DFT results

With PET-OMat-S (machine-learned potential), we obtain for NiPd (C2/m) a lowest optical phonon at the zone centre (negative if imaginary) of 96.54 cm⁻¹.